Simulation summary

According to r2SCAN meta-GGA, Cd2Ge2AsP2Sb (space group C2) has a density of 5.173 g/cm^3, an avg. NN distance r_NN of 2.463 Å, a lattice parameter a of 12.76 Å, a cell parameter along the b axis of 5.897 Å, a lattice parameter c of 6.037 Å and a conventional unit cell angle β of 117.3 degrees.

Experimentally, Li3P (P63/mmc) has a density of 1.43 g/cm³ (hexagonal) and a = 4.26, c = 7.58 Å (Na3As type). At the DFT (PBEsol) level, Na3As-type Li3P shows a density of 1.500 g/cm^3, an avg. NN distance r_NN of 2.458 Å, a lattice parameter a of 4.201 Å, a lattice parameter c of 7.505 Å and a mean distance between the Li site and its first-shell neighbors of 2.669 Å.

Experiment gives unstrained BaO2 (I4/mmm) a refractive index of 1.775 (at 589 nm, middle principal value). At the HSE06+BSE level, BaO2 (space group Cmcm, #63) (under uniaxial strain of -3.6% in the [010] direction) shows a binding energy of the lowest Q = 0 exciton of 1.752 eV and a refractive index at 589 nm including excitonic effects of 1.906.

At the AM05 level, Lu2Ga2SiGe3O14 (space group C2/m, #12) shows a reciprocal of the direction-averaged inverse hole effective mass of 1.492 mₑ.

According to r2SCAN meta-GGA, Au2AgZn (space group P4/mmm, #123) has an electrical resistivity at 300 K of 5 μΩ-cm.

At the r2SCAN meta-GGA level, ScCuHfS4 (space group Imma, #74) shows a calculated minimum direct energy gap of 0.179 eV.

According to HSE06+D3(BJ), Ta2Re2S7Se (space group P3m1, #156) (remark: doubtful) has an atomic volume of 18 Å³ per atom.

At the optB88-vdW level, TaMoVCrC2 (space group P4mm) shows a D(E) averaged from about 0.2 eV below to about 0.2 eV above E_F of 0.551 states/eV per atom.